SnSiO4 [I41md]
functional: DFT (PBEsol)
density ρ: 5.811 g/cm^3
average nearest-neighbor distance: 1.813 Å
a: 6.381 Å
c-axis length: 5.916 Å
average distance between Si and its 6 nearest neighbours: 1.843 Å
average distance between Sn and its 6 nearest neighbours: 2.034 Å

Fe6Co2Pt [Immm]
functional: DFT (PBEsol)
density ρ: 10.23 g/cm^3
average nearest-neighbor distance: 2.412 Å
a: 2.844 Å
length of lattice vector b: 8.542 Å
c-axis length: 8.661 Å
average distance between Co and its 12 nearest neighbours: 2.588 Å

Pd6Cu6In2Sn [C2/m]
functional: DFT (r2SCAN)
density ρ: 10.29 g/cm^3
average nearest-neighbor distance: 2.624 Å
a: 8.494 Å
length of lattice vector b: 11.99 Å
c-axis length: 6.056 Å
∠(a, c) of the conventional cell: 134.3 degrees

TiVWFe5Co4 [P1]
functional: DFT (PBEsol)
density ρ: 10.02 g/cm^3
average nearest-neighbor distance: 2.440 Å
a: 4.994 Å
length of lattice vector b: 5.015 Å
c-axis length: 6.723 Å
average distance between Co and its 12 nearest neighbours: 2.494 Å

Ca4Zn3 [Fmmm]
functional: DFT (r2SCAN)
density ρ: 3.058 g/cm^3
average nearest-neighbor distance: 3.042 Å
average distance between Zn and its 12 nearest neighbours: 3.210 Å

Sc2PtRh7In6 [Pm]
functional: DFT (r2SCAN)
density ρ: 10.62 g/cm^3
average nearest-neighbor distance: 2.744 Å
average distance between Rh and its 8 nearest neighbours: 2.781 Å
average distance between Pt and its 8 nearest neighbours: 2.823 Å

BaSr3Pt8Ge2Sb6 [Fmm2]
functional: DFT (r2SCAN)
density ρ: 10.37 g/cm^3
average nearest-neighbor distance: 2.815 Å
a: 9.299 Å
length of lattice vector b: 9.311 Å
c-axis length: 20.99 Å
average distance between Ba and its 18 nearest neighbours: 3.586 Å

Lu5SbTeO12 [P1]
functional: HSE06+D3
density ρ: 8.811 g/cm^3
average nearest-neighbor distance: 2.057 Å
a: 6.285 Å
length of lattice vector b: 6.342 Å
c-axis length: 6.488 Å
average distance between Sb and its 3 nearest neighbours: 2.085 Å

EuZn2Ga2 [P4/nmm]
functional: DFT (PBEsol)
density ρ: 7.551 g/cm^3
average nearest-neighbor distance: 2.627 Å
average distance between Zn and its 4 nearest neighbours: 2.526 Å

OsInO4 [P21/c]
functional: DFT (r2SCAN)
density ρ: 8.545 g/cm^3
average nearest-neighbor distance: 1.982 Å
a: 5.744 Å
length of lattice vector b: 4.727 Å
c-axis length: 5.634 Å
∠(a, c) of the conventional cell: 110.3 degrees

Sr3CaIr2Rh6 [R3m]
functional: DFT (r2SCAN)
density ρ: 9.637 g/cm^3
average nearest-neighbor distance: 2.814 Å
a: 5.475 Å
c-axis length: 25.99 Å
average distance between Ca and its 16 nearest neighbours: 3.187 Å
average distance between Sr and its 16 nearest neighbours: 3.221 Å

SrCaCo4B4 [F222]
functional: DFT (r2SCAN)
density ρ: 5.464 g/cm^3
average nearest-neighbor distance: 2.154 Å
a: 5.652 Å
length of lattice vector b: 8.754 Å
c-axis length: 9.992 Å
average distance between B and its 4 nearest neighbours: 1.982 Å

BaSrPt2Al3 [Cm]
functional: DFT (r2SCAN)
density ρ: 7.111 g/cm^3
average nearest-neighbor distance: 2.752 Å
length of lattice vector b: 4.203 Å
c-axis length: 7.706 Å
∠(a, c) of the conventional cell: 122.3 degrees
average distance between Sr and its 15 nearest neighbours: 3.565 Å

V6MoWMn8 [Fmmm]
functional: DFT (r2SCAN)
density ρ: 8.806 g/cm^3
average nearest-neighbor distance: 2.475 Å
a: 5.785 Å
length of lattice vector b: 8.183 Å
c-axis length: 16.33 Å
average distance between W and its 8 nearest neighbours: 2.521 Å

Ti3RhCo2Ir6 [P2/m]
functional: DFT (r2SCAN)
density ρ: 15.44 g/cm^3
average nearest-neighbor distance: 2.636 Å
length of lattice vector b: 3.814 Å
∠(a, c) of the conventional cell: 107.2 degrees
average distance between Co and its 12 nearest neighbours: 2.667 Å
average distance between Ir and its 12 nearest neighbours: 2.680 Å

Cd2ZnHg3S5Te [P1]
functional: hybrid DFT (HSE06)
density ρ: 6.240 g/cm^3
average nearest-neighbor distance: 2.499 Å
a: 6.851 Å
length of lattice vector b: 7.253 Å
c-axis length: 7.256 Å
average distance between Zn and its 4 nearest neighbours: 2.428 Å